Within LAK + Landauer transport, the Σ11 (332)[1-10] symmetric tilt grain boundary in CsCl-type IrAl (remark: the same calculation in r2SCAN missed its lab check on pure metals' clean boundaries; may not be converged) is found to have a RA of 16.4 fΩ m², an average probability of electron reflection of 82.2 % and a Landauer–Büttiker conductance per unit area of 0.05019 ×10¹⁵ S/m².
the Σ9 (114)[1-10] symmetric tilt grain boundary in rock-salt TiN was studied in PBEsol + Landauer transport (remark: the same calculation in r2SCAN missed its lab check on pure metals' clean boundaries), where its RA equals 1.98 fΩ m², its average probability of electron reflection equals 70.3 % and its Landauer–Büttiker conductance per unit area equals 0.3555 ×10¹⁵ S/m².
the fcc Ir(111) / 2 atomic planes of rock-salt TiN(001) / fcc Ir(111) junction (listed from the bottom up, matched at 16:11:16 surface cells, strained by up to 2.4%, each crystal's close-packed rows turned from the last one's by 4° then 4°, the two leads twinned) was studied in r2SCAN + Landauer transport (remark: this method missed its lab check on sharp joins of pure metals; an idealized interface), where its RA equals 2.40 fΩ m², its average probability of electron reflection equals 82.0 % and its Landauer–Büttiker conductance per unit area equals 0.3418 ×10¹⁵ S/m².
Within r2SCAN + Landauer transport, the [11̄0] asymmetric tilt boundary Σ3(774)/(558) in BCC Mo (remark: this method missed its lab check; may not be converged) is found to have a RA of 0.846 fΩ m², an average probability of electron reflection of 50.4 % and a Landauer–Büttiker conductance per unit area of 0.5960 ×10¹⁵ S/m².
Within r2SCAN + Landauer transport, the bcc Mo(110) / 1 atomic plane of bcc Ta(110) / bcc Mo(110) junction (listed from the bottom up, strained by up to 3.1%, close-packed rows parallel) (remark: this method missed its lab check on sharp joins of pure metals; an idealized interface) is found to have a RA of 0.453 fΩ m², an average probability of electron reflection of 33.8 % and a Landauer–Büttiker conductance per unit area of 0.7463 ×10¹⁵ S/m².
the Σ39 (752)[-111] symmetric tilt grain boundary in bcc W was studied in LAK + Landauer transport (remark: the same calculation in r2SCAN missed its lab check), where its RA equals 1.70 fΩ m², its average probability of electron reflection equals 55.1 % and its Landauer–Büttiker conductance per unit area equals 0.3242 ×10¹⁵ S/m².
Within LAK + Landauer transport, the asymmetric 59° grain boundary (-9 3 4)/(7 -1 -16) in C11b WSi2 (remark: the same calculation in r2SCAN missed its lab check on pure metals' clean boundaries; a lower structure may exist; sensitive to the cell, as the crystal has few channels) is found to have a RA of 23.8 fΩ m², an average electron reflection coefficient, incident from the (9̄ 3 4) grain of 75.6 %, an average electron reflection coefficient, incident from the (7 1̄ 1̄6) grain of 78.3 % and a Landauer–Büttiker conductance per unit area of 0.03229 ×10¹⁵ S/m².
Within PBEsol + Landauer transport, the asymmetric 40.5° grain boundary (5 -14 3)/(-5 -13 6) (Σ23) in L12 Al3Sc (remark: the same calculation in r2SCAN missed its lab check on pure metals' clean boundaries) is found to have a RA of 1.68 fΩ m², an average electron reflection coefficient, incident from the (5 1̄4 3) grain of 49.4 %, an average electron reflection coefficient, incident from the (5̄ 1̄3 6) grain of 49.0 % and a Landauer–Büttiker conductance per unit area of 0.2927 ×10¹⁵ S/m².
the Σ17 (410)[001] symmetric tilt grain boundary in bcc Ta was studied in PBEsol + Landauer transport (remark: the same calculation in r2SCAN missed its lab check), where its RA equals 0.581 fΩ m², its average probability of electron reflection equals 51.3 % and its Landauer–Büttiker conductance per unit area equals 0.8828 ×10¹⁵ S/m².
Within r2SCAN + Landauer transport, the Σ67 (972)[-111] symmetric tilt grain boundary in fcc Al (remark: this method missed its lab check) is found to have a RA of 0.375 fΩ m², an average probability of electron reflection of 34.1 % and a Landauer–Büttiker conductance per unit area of 0.9090 ×10¹⁵ S/m².
Within PBEsol + Landauer transport, MoSi₂ (C11b) (323) twin boundary (remark: the same calculation in r2SCAN missed its lab check on pure metals' clean boundaries; sensitive to the cell, as the crystal has few channels) is found to have a RA of 16.4 fΩ m², an average probability of electron reflection of 69.0 % and a Landauer–Büttiker conductance per unit area of 0.04207 ×10¹⁵ S/m².
the CsCl-type RuAl(110) / C11b WSi2(110) junction (listed from the bottom up, matched at 11:8 surface cells, strained by up to 2.1%, each crystal's close-packed rows turned from the last one's by 13°) was studied in r2SCAN + Landauer transport (remark: this method missed its lab check on sharp joins of pure metals; an idealized interface; sensitive to the cell, as the crystal has few channels; it has moments that may be an artifact), where its RA equals 9.99 fΩ m², its mean electron reflection coefficient for incidence from the bottom RuAl layer equals 94.8 %, its mean reflection probability, electrons incident from upper WSi₂ equals 45.4 % and its Landauer–Büttiker conductance per unit area equals 0.07020 ×10¹⁵ S/m².
the Σ5 (310)[001] symmetric tilt grain boundary in CsCl-type RuAl was studied in LAK + Landauer transport (remark: the same calculation in r2SCAN missed its lab check on pure metals' clean boundaries), where its RA equals 2.56 fΩ m², its average probability of electron reflection equals 76.9 % and its Landauer–Büttiker conductance per unit area equals 0.3005 ×10¹⁵ S/m².
Within PBEsol + Landauer transport, the asymmetric 48.2° grain boundary (5 -7 1)/(-1 -1 1) (Σ15) in fluorite PtAl2 (remark: the same calculation in r2SCAN missed its lab check on pure metals' clean boundaries; a form of nearly equal energy has another resistance) is found to have a RA of 0.987 fΩ m², an average electron reflection coefficient, incident from the (5 7̄ 1) grain of 46.8 %, an average electron reflection coefficient, incident from the (1̄ 1̄ 1) grain of 48.1 % and a Landauer–Büttiker conductance per unit area of 0.4809 ×10¹⁵ S/m².
Within r2SCAN + Landauer transport, the Σ29 (423)[11-2] symmetric tilt grain boundary in fcc Rh (remark: this method missed its lab check) is found to have a RA of 0.395 fΩ m², an average probability of electron reflection of 47.3 % and a Landauer–Büttiker conductance per unit area of 1.196 ×10¹⁵ S/m².
Within r2SCAN + Landauer transport, Al-terminated theta-CuAl₂(110) joined to Al₂-terminated theta-CuAl₂(110) through 8.2 × 10¹⁴ atoms cm⁻² of boron (listed from the bottom up, close-packed rows parallel) (remark: this method missed its lab check on sharp joins of pure metals; an idealized interface; may not be converged; a lower structure may exist) is found to have a RA of 0.705 fΩ m², an average probability of electron reflection of 38.7 % and a Landauer–Büttiker conductance per unit area of 0.5489 ×10¹⁵ S/m².